First-principles data

With ωB97M-V/SMD//B3LYP-D4 with no outer waters, we obtain for [MoO(HPO₄)(H₂O)₄] in aqueous solution (distorted octahedral, singlet, ligand bound by 1 phosphoryl O, protonated at phosphoryl O; ligand, in any protonation state: phosphate) a Mo IAO atomic charge of 1.45 e, a Σq_IAO over the HPO₄ ligand of -1.46 e, a mean q_IAO per H₂O ligand of 0.15 e, an IAO atomic charge of the oxido ligand of -0.58 e and an intrinsic atomic orbital (IAO) charge of the most positive hydrogen of 0.444 e.